Calculated properties

| compound | symmetry | case | theory | remark | result |
|---|---|---|---|---|---|
| rutile TiO<sub>2</sub> | - | Al<sub>Ti</sub>–Mg<sub>Ti</sub>, charge 0, spin 1/2, about C1 symmetry, nucleus: Ti with 6 O at 1.80 to 2.11 Å, 3.93 Å from the atom with the most spin | PBEsol on HSE06 geometries | a lower, rearranged state exists; the sign means little, as η is near 1 | nuclear quadrupole coupling constant C<sub>Q</sub> of ⁴⁷Ti -19.6 MHz |
| reconstructed F-terminated amorphous SiO<sub>2</sub> | - | one impact of a neutral 15 eV Ar atom, incident along the normal, aimed at a point 0.1 Å from the highest atom, which is F, on a line that passes 0.10 Å from F 0.8 Å above the top and 1.02 Å from Si 0.4 Å below the top, slab at 0 K, depths below the host's highest atom, negative above it | r2SCAN molecular dynamics | one trajectory, not a mean; a learned potential made the glass | shortest projectile–atom distance in the 111.8 fs snapshot 2.86 angstrom; shortest projectile–atom distance in the 153.2 fs snapshot 2.95 angstrom; shortest projectile–atom distance in the 279.1 fs snapshot 3.20 angstrom; shortest projectile–atom distance in the 405.1 fs snapshot 3.52 angstrom; shortest projectile–atom distance in the 573.1 fs snapshot 2.99 angstrom; shortest projectile–atom distance in the 699.1 fs snapshot 2.68 angstrom |
| bare monoclinic HfO2(-111) | - | O atom (bonded to O and 2 Hf of the surface) of adsorbed atomic O, coverage 0.76 per nm² | r2SCAN ΔSCF on r2SCAN+rVV10 geometries | its lab check passed, but had no case like this; less sure, as electrons probably drifted into a level that the hole pulls down | O 1s binding energy (referenced to the vacuum level of the adsorbate-free surface, calibrated to one measured line) 537.75 eV; binding energy offset of the oxygen 1s photoemission peak from the substrate's own peak 2.27 eV; ΔBE_final(O 1s) vs. substrate peak 0.25 eV |
| 4H-SiC | - | N<sub>C</sub>–V<sub>C</sub>, on the hexagonal site of C and the quasi-cubic site of C, net spin 1 μB at charge 0 and 0 μB at charge -1 | DD-r2SCAN | such barriers missed their lab check, and real ones can be far lower | classical thermal barrier for electron capture from the 1D configuration-coordinate model, starting charge state 0 0.24 eV; E<sub>b</sub> (Marcus), electron capture, q = 0 0.24 eV; Marcus activation energy for hole capture by the defect in charge state -1 1.44 eV |
| zinc-blende GaAs | F-43m | Zn on Ga's site next to a vacancy of Ga, net spin 0 μB at charge -2 and 1 μB at charge -3 | r²SCAN | the same atoms are lower as another defect; the spin is unsure; the pair isn't bound at some charges; this method missed its lab check | transition level ε(2−/3−) measured from the VBM 0.46 eV; transition level ε(2−/3−) measured down from the CBM 0.50 eV |
| surface reaction MoCl<sub>4</sub>* + SiI<sub>3</sub>* → MoCl<sub>3</sub>* + SiClI<sub>3</sub>* on the Si-terminated (10-11) surface of hexagonal MoSi<sub>2</sub> | - | - | r2SCAN+rVV10//rev-vdW-DF2 | this method puts whole depositions too far uphill; the surface itself rearranges; an adsorbate has partly split | ΔE<sub>r</sub> (each adsorbed species calculated separately) 0.53 eV |
| amorphous InGaZnO_x (In/Ga/Zn molar ratio 10/1/1) | - | O atom (bonded to 4 In; 3.33 Å from the defect) at an O vacancy holding one H (charge +1; as H on metal; the missing O was bonded to 3 In and 1 Ga; nearest metals Ga at 1.8 Å, In at 2.2 Å, In at 2.5 Å, In at 2.8 Å and In at 3.6 Å) | LAK on r2SCAN geometries | such values missed their lab check; a learned potential made the glass; the structure isn't a minimum in HSE06 | ¹⁷O C_Q -0.67 MHz |
| decomposition HCOOH* → HCO* + OH* at 1.8 PhEt nm⁻² precoverage on Ru(10-15) | - | 1.69 nm² cell, PhEt: ethylbenzene | RPBE//rev-vdW-DF2 | - | reverse activation energy relative to the separately adsorbed products 1.39 eV |
| wet-etch step in which HF in water breaks the In-O bond of the In<sub>2</sub>O<sub>3</sub> cluster model InCl<sub>2</sub>(H<sub>2</sub>O)-OIn(OH)<sub>2</sub>(H<sub>2</sub>O) | - | 3 further explicit waters, etchant at 1 mol/L, a path on which the metal first binds the new group | PBE0-D3(BJ)/SMD//B3LYP-D4 | this method missed its lab check; the metal has fewer neighbors than in many solids, so may react far more easily than its film; the metal may hold too few waters; ωB97M-V's barriers on metals are below measured ones; forms with a further bridge, which can be much lower, were left out | free energy of activation ΔG<sub>act</sub> (25 °C, max. rise from reactants or any prior minimum) 28.7 kJ/mol; log10 of the per-bond transition state theory rate in s⁻¹ at 25 °C in 1 M etchant 7.8 |
| bare Al(111) | - | surface Al atom (bonded to 9 Al, and to Si of the adsorbate; level with the adsorbate-free surface's top heavy atom) beside the adsorbed product of the step SiH2Cl* → SiH2* + Cl* (earlier: SiH2Cl2 dissociates at its bond to Cl), coverage 0.91 per nm² | r2SCAN ΔSCF on r2SCAN+rVV10 geometries | its lab check passed, but had no case like this; the product may have lower forms | E<sub>B</sub>(Al 2p3/2) (E<sub>F</sub> = 0, calibrated to one experimental line) 72.89 eV; binding energy offset of the aluminum 2p3/2 photoemission peak from the substrate's own peak 0.24 eV; Al 2p3/2 XPS shift due to initial-state effects, measured from the substrate's own peak 0.26 eV; ΔBE_final(Al 2p3/2) vs. substrate peak -0.02 eV |
| amorphous In-Zn oxide (In:Zn = 2:1) | - | In atom (bonded to 6 O; 2.75 Å from the defect) at interstitial H (charge +1; as a hydroxyl; nearest metals Zn at 2.4 Å, Zn at 2.5 Å, Zn at 2.5 Å, In at 2.8 Å and Zn at 2.9 Å) | LAK on r2SCAN geometries | such values missed their lab check, which had only other elements; a learned potential made the glass; the sign means little, as η is near 1 | ¹¹⁵In C_Q -271 MHz |
| CH4 adsorbed on bare zinc-blende ZnS(110) | - | coverage 0.82 per nm², intact | r2SCAN+rVV10 | - | net atoms-in-molecules (Bader) charge on the adsorbate 0.00 e; ΔE<sub>vac</sub> on adsorption -0.17 eV |
| Ru(cyclo[CCHCHCHCHCH]) adsorbed on Ru/Si-terminated CsCl-type RuSi(110) precovered with 14.4 Si per nm² | - | 0.97 nm² cell | optB88-vdW//rev-vdW-DF2 | the same calculation in rev-vdW-DF2 missed its lab check on clean surfaces; the surface itself rearranges; it binds differently on the clean surface | change in E<sub>ads</sub> with respect to the pristine surface (positive = less strongly bound) -1.59 eV |
| clean (100) surface of TiN | - | C atom (in C10H24N3W; bonded to 3 H and C; one of 6 alike) of the adsorbed product of the step W(NtBu)2(NMe2)2 → W(NtBu)2(NMe2)* + NMe2*, coverage 0.86 per nm² | r2SCAN on r2SCAN+rVV10 geometries | the product may have lower forms | initial-state Bader charge of C (no core hole) 0.05 e; CLS_max − CLS_min for C 1s over like atoms (initial state) 0.24 eV |
| melt-quenched amorphous InGaZnO<sub>4</sub> (quench rate 270 K/ps) | - | O atom (bonded to 2 In, 1 Ga and 1 Zn; 2.87 Å from the defect) at an O vacancy with one H 2.3 Å away (charge -1; as H on metal; the missing O was bonded to 2 In and 2 Zn; the metals nearest to the vacant site are Zn at 1.6 Å, In at 1.8 Å, Zn at 1.9 Å, In at 2.3 Å and Ga at 3.4 Å) | LAK on r2SCAN geometries | such values missed their lab check; a learned potential made the glass; it may ionize in a larger cell; metals trap two of the electrons, and in HSE06 such forms are almost never as stable as charge +1 | ¹⁷O C_Q -1.62 MHz |
| aqueous cleavage of the Zn-O bond of Zn(OH)(H2O)2-OGa(OH)2(H2O) (a cluster model of an oxide of In, Ga, Zn or Sn, such as IGZO or ITO) by H2O2 (keeping its O-O bond) | - | 3 further explicit waters, etchant at 1 mol/L, a path on which the metal first binds the new group | ωB97M-V/C-PCM//B3LYP-D4 | this method missed its lab check; includes the metal's uptake of water; the metal may hold too few waters; forms with a further bridge, which can be much lower, were left out | Gibbs energy change ΔG for forming the prereaction complex from the separated reactants at 25 °C -20.5 kJ/mol; G(product complex) − G(separated reactants) at 25 °C -1.3 kJ/mol |
| wurtzite AlN | P6<sub>3</sub>mc | B<sub>Al</sub>–Mg<sub>Al</sub>, charge 0, Cs symmetry, local vibrational mode: the 3rd highest of 3, mostly of atoms other than the defect's B, in a phonon gap | r²SCAN | its lab check passed, but had no case like this | harmonic vibrational frequency 606 cm⁻¹; harmonic local-mode frequency with boron-10 substituted for the defect's boron-11 atom 607 cm⁻¹ |
| Mg3CdTe4 | P-43m | Ti on Cd's site, an ordered alloy | r2SCAN+rVV10 | the spin is unsure | unpaired-spin count for q = +2 0.0; unpaired-spin count for q = +1 1; unpaired-spin count for q = 0 2; Ti site-projected magnetic moment inside the PAW augmentation sphere, defect charge +1 0.96 Bohr magnetons; Ti site-projected magnetic moment inside the PAW augmentation sphere, defect charge 0 1.65 Bohr magnetons |
| two WSSe layers stacked halfway between AbA BcB and AbA CaC, the top one Se-W-S and the bottom one S-W-Se from below | - | under a vertical pressure of 8 GPa, sites lettered from the bottom, anions in capitals | r2SCAN+rVV10 | not checked against measurements | generalised stacking-fault enthalpy measured from the AbA BcB registry 54.79 meV per unit cell; interlayer distance between facing atomic planes 2.875 angstrom |
| H on tetragonal WSi<sub>2</sub>(112), Si-terminated and precovered with 6.4 CH fragments/nm² | - | 1.24 nm² cell | rev-vdW-DF2 | the surface itself rearranges | minimum adsorbate–surface H–Si distance 1.52 angstrom |
| HfZrO<sub>4</sub> | Pc | La<sub>Zr</sub>–Ta<sub>Hf</sub>, polar orthorhombic phase, Hf and Zr in alternate (001) planes, charge -1, spin 1/2, about C1 symmetry, nucleus: O with 1 Ta at 2.05 Å, 1 Zr at 2.15 Å and 1 Hf at 2.17 Å, 2.05 Å from the atom with the most spin | PBEsol on HSE06 geometries | - | isotropic ¹⁷O HFCC 3.86 MHz; ¹⁷O anisotropic hfi parameter (A∥ − a)/2 -2.86 MHz; ¹⁷O quadrupole coupling constant 2.25 MHz; Voronoi spin population of the atom 0.036 electrons |
| gaseous dmbd | - | name: 2,3-dimethyl-1,3-butadiene | G0W0@ωB97X-D3(BJ)//ωB97X-D3(BJ) | - | binding energy of occupied level 1, counted from the highest, with levels of like energy grouped 8.9 eV; binding energy of occupied level 2, counted from the highest, with levels of like energy grouped 10.7 eV; binding energy of occupied level 3, counted from the highest, with levels of like energy grouped 11.9 eV; binding energy of occupied level 4, counted from the highest, with levels of like energy grouped 12.8 eV; binding energy of occupied level 5, counted from the highest, with levels of like energy grouped 13.5 eV; binding energy of occupied level 6, counted from the highest, with levels of like energy grouped 13.7 eV |
| Si-N bond scission by aqueous HF in Si(NH<sub>2</sub>)<sub>2</sub>(OH)-NHSiH<sub>3</sub> (a model cluster for Si3N4) | - | 6 further explicit waters, etchant at 1 mol/L, associative path | PBE0-D3(BJ)/SMD//B3LYP-D4 | this method missed its lab check; probably overstates the barrier, as another protonated group would leave first; ωB97M-V's Si-N barriers are far below those from measured etch rates | free energy of activation ΔG<sub>act</sub> (25 °C, max. rise from reactants or any prior minimum) 41.3 kJ/mol; log10 of the per-bond transition state theory rate in s⁻¹ at 25 °C in 1 M etchant 5.6 |
| Mo substituting for Si at the (131) twin boundary in C54 TiSi2 | - | 2.74 solute atoms per nm², with a the shortest axis and c the longest | PBEsol + Landauer transport | the same calculation in r2SCAN missed its lab check on pure metals' clean boundaries; may not be converged | increase in resistance-area product over the clean boundary 0.38 fΩ m²; area-normalized resistance 2.30 fΩ m²; mean electron reflectance 58.9 %; Landauer conductance divided by cross-sectional area 0.2561 ×10¹⁵ S/m² |
| water-only wet etch step on an oxidized Zr nitride surface (cluster Zr(OH)<sub>3</sub>-NHZr(OH)<sub>3</sub>, Zr-N bond hydrolyzed) | - | 3 further explicit waters, in pure water, hydrolysis | LC-ωPBE-D3(BJ)/SMD//B3LYP-D4 | this method missed its lab check; rough, as its top isn't a saddle; the metal has fewer neighbors than in many solids, so may react far more easily than its film; the metal may hold too few waters; ωB97M-V's barriers on metals are below measured ones; forms with a further bridge, which can be much lower, were left out | free energy of activation ΔG<sub>act</sub> (25 °C, max. rise from reactants or any prior minimum) 56.1 kJ/mol; common logarithm of the transition-state theory (TST) rate per bond per second in pure water at 25 °C 3.0 |
| amorphous In-Ga oxide (In:Ga = 1:5) | - | H atom (neighbours Ga at 1.54 Å (which has 3 O), Ga at 2.02 Å (5 O); nearest O at 2.32 and 2.46 Å) at an O vacancy holding one H (charge 0; as H on metal; the missing O was bonded to 3 Ga; nearest metals Ga at 1.9 Å, Ga at 1.9 Å, Ga at 2.5 Å, Ga at 3.3 Å and Ga at 3.5 Å) | r²SCAN | a learned potential made the glass; this form is never the stable one in HSE06 | s-channel spin population in the atom's projector augmented-wave sphere 0.001 electrons |
| otherwise clean Si<sub>0.5</sub>Ge<sub>0.5</sub>(001) 2×1 surface | - | reaction Cl* + H* → HCl(g) (recombinative desorption) at the two atoms of one dimer (Si-Cl and Si-H), 2.46 nm² cell | transition-state theory on RPBE//r2SCAN+rVV10 | r2SCAN+rVV10 missed its lab check on barriers; a lower path may exist; one random arrangement of the alloy; the saddle may be that of another motion | log10(k/s⁻¹) at 400 °C -3.8; log10(k/s⁻¹) at 600 °C 0.5; log10(k/s⁻¹) at 800 °C 3.3; log10(k/s⁻¹) at 1000 °C 5.1 |
| hexagonal La<sub>2</sub>O<sub>3</sub> | - | Hf<sub>La</sub>–Sr<sub>La</sub>, charge +1, spin 1/2, about C1 symmetry, nucleus: La with 8 O at 2.34 to 2.86 Å, 2.81 Å from the atom with the most spin | DD-PBE0 on HSE06 geometries | a lower, rearranged state exists; the isotropic part lacks core polarization | ¹³⁹La Fermi contact hyperfine coupling -14.4 MHz; ¹³⁹La dipolar hyperfine term A<sub>dip</sub> (A∥ = A<sub>iso</sub> + 2A_dip) -1.14 MHz |
| gaseous BMe(OMe)2 | - | name: dimethoxy(methyl)borane | G0W0@ωB97X-D3(BJ)//ωB97X-D3(BJ) | - | binding energy of occupied level 1, counted from the highest, with levels of like energy grouped 10.8 eV; binding energy of occupied level 2, counted from the highest, with levels of like energy grouped 11.3 eV; binding energy of occupied level 3, counted from the highest, with levels of like energy grouped 12.0 eV; binding energy of occupied level 4, counted from the highest, with levels of like energy grouped 12.0 eV; binding energy of occupied level 5, counted from the highest, with levels of like energy grouped 13.2 eV; binding energy of occupied level 6, counted from the highest, with levels of like energy grouped 13.9 eV |
| bare Rh(111) | - | band of the bend of OH bonded to three Rh (mixed with the antisymmetric Rh-O stretch of OH bonded to three Rh; 2 modes per cell) at the reacting site after the step H2O → OH* + H* (H2O dissociates at a bond to H), 1.0 nm² cell | rev-vdW-DF2 | not checked against measurements; the product may have lower forms | IR band intensity per simulation cell (electric field along the surface normal) 0.0 km/mol |
| amorphous InGaZnO_x (In/Ga/Zn molar ratio 1/1/4) | - | Zn atom (bonded to 4 O; 3.74 Å from the defect) at interstitial H (charge -1; as a hydroxyl; nearest metals Zn at 2.3 Å, Zn at 2.7 Å, Zn at 2.7 Å, Ga at 2.8 Å and In at 2.8 Å) | r²SCAN | such values missed their lab check; a learned potential made the glass; metals trap two of the electrons, and in HSE06 such forms are almost never as stable as charge +1; includes a lasting rearrangement of the glass | ⁶⁷Zn quadrupolar coupling constant C_Q -13.2 MHz; EFG asymmetry parameter η 0.63 |
| amorphous InGaZnO_x (In/Ga/Zn molar ratio 1/4/1) | - | O atom (neighbours Ga at 1.90 Å (which has 4 O), Ga at 1.93 Å (5 O), Ga at 2.01 Å (5 O), Zn at 2.05 Å (4 O); 2.34 Å from the defect) at an O vacancy (charge 0; the missing O was bonded to 1 In, 1 Ga and 2 Zn; nearest metals Zn at 1.7 Å, In at 1.7 Å, Zn at 1.8 Å, Ga at 2.4 Å and Ga at 3.6 Å) | r2SCAN with a full core hole | such values missed their lab check; a learned potential made the glass | O K-edge onset energy relative to that of the same atom in the defect-free cell -0.32 eV; change in oxygen K-edge X-ray absorption centroid energy from that of the same atom without the defect -0.22 eV |